r2SCAN+rVV10 predicts that threefold-coordinated Si atom bonded to two Si and one O, close to the interface of Al₂O₃/SiO₂ on Si(001) (0.5 Å into the Si from interface 1, the upper (001) face of Si against SiO2, total charge 0, reaction: Si• + H2 → Si-H + H) (remark: one path at one site in one model; the released atom ends up bonded, not free; the same calculation in HSE06 missed its lab check) has an initial-state energy relative to the isolated neutral dangling bond and gas-phase H₂ of 0.09 eV, a transition-state energy relative to the isolated neutral dangling bond and gas-phase H₂ of 0.92 eV and a final-state energy relative to the isolated neutral dangling bond and gas-phase H₂ of 0.17 eV.